1. calcium niobium oxide Ca5NbO6 [No. 12], [100] axis strained uniaxially by +2.4%: PET-OMat-S (machine-learned potential) energy relative to the unstrained cell 4.243 meV/atom, uniaxial stress, positive in tension 4.094 GPa
2. VMo intermetallic [No. 221]: LDA density of states within about 0.2 eV of the Fermi level 0.620 states/eV per atom, mean Fermi velocity 7.301 10⁵ m/s, shear modulus (Hill average) 81.67 GPa, Young's modulus (Hill average) 221.5 GPa, elastic constant C11 440.3 GPa, elastic constant C12 165.6 GPa
3. KCdI2Br [P4/mmm]: HSE06 calculated smallest direct gap 1.420 eV
4. AlAg2InO4 [P-3m1]: PBEsol formation energy -1.46 eV/atom